Simulation summary

CoZnTe₂ (space group P3̄m1) by SevenNet-l3i5 (machine-learned potential) -> K0 66 GPa